Simulation summary

Within DFT (r2SCAN), In1 Mg1 Pd2 (Cmcm, orthorhombic) is found to have a Fermi-level DOS projected onto Pd 4d orbitals (per eV per Pd atom) of 0.23, a Fermi-level DOS projected onto In 5s orbitals (per eV per In atom) of 0.086 and a Fermi-level DOS projected onto In 5p orbitals (per eV per In atom) of 0.51.

BaSbI (Cmcm) was studied in r2SCAN+rVV10, where its imaginary part of the interband dielectric function at 3 eV equals 2.3 and its imaginary part of the interband dielectric function at 5 eV equals 4.6.

P3 Se1 U4 (Pmmm, orthorhombic) was studied in DFT (r2SCAN), where its maximum spin moment within an atomic sphere equals 2.33 μ_B.

In2 Mg2 Ni3 (R3m, rhombohedral) was studied in DFT (r2SCAN), where its minimum Mg–Ni interatomic distance equals 2.57 Å and its minimum Ni–In interatomic distance equals 2.57 Å.

Within DFT (r2SCAN), Au2 Bi1 Mg3 (P4/mmm, tetragonal) is found to have a CIE 1976 lightness of 92, a colour parameter a* of 2, a b* coordinate in CIELAB colour space of 0.00 and a CIELAB chroma C* of 2.

Am(BH4)2 (Fdd2) was studied in r2SCAN shifted to the HSE06 gap, where its theoretical onset–gap separation (E_onset − E_gap) equals 0.26 eV, its photon energy at which the direct absorption coefficient reaches 10 μm⁻¹ equals 2.46 eV, its coefficient of direct absorption for 589 nm light equals 1.2 per μm and its photovoltaic efficiency limit of a 0.5 μm film from direct optical transitions equals 17.9 %.

F3 H1 Mg2 (Amm2, orthorhombic) was studied in DFT (r2SCAN), where its atomic volume equals 10.7 Å3/atom.

O4 Te1 Zn1 (Pnc2, orthorhombic) was studied in DFT (r2SCAN), where its distance to the convex hull equals 23 meV atom⁻¹, its cohesive energy of the solid equals 3.75 eV atom⁻¹, its density ρ equals 6.44 g cm⁻³ and its heat of formation with spin-orbit effects included equals -1.220 eV atom⁻¹.

Al2 Cu3 Th1 (Cmmm, orthorhombic) was studied in DFT (r2SCAN), where its plasma frequency ωp equals 4.24 eV, its rms band velocity at the Fermi level equals 5.80 ×10⁵ m/s, its product of resistivity and mean free path equals 16.6 ×10⁻¹⁶ Ω m², its lowest plasma frequency ωp equals 4.00 eV, its maximum plasma energy ħω_p equals 4.61 eV and its resistivity–mean free path product along the best axis equals 14.3 ×10⁻¹⁶ Ω m².

quadruple perovskite BiCu₃Cr₄O₁₂ (Im-3, cubic) was studied in r2SCAN+U, where its plasma frequency ωp equals 1.50 eV, its rms band velocity at the Fermi level equals 2.09 ×10⁵ m/s, its product of resistivity and mean free path equals 48.1 ×10⁻¹⁶ Ω m² and its spin polarization of the current equals 100 %.

Co2 Ni1 Pt8 (C2/m, monoclinic) was studied in DFT (r2SCAN), where its average Bader volume per Co atom equals 9.8 Å3, its average Bader volume per Ni atom equals 10.1 Å3 and its average Bader volume per Pt atom equals 16.0 Å3.

VNi2Pt2 (C2/c) was studied in DFT (r2SCAN), where its formation energy equals -0.32 eV atom⁻¹.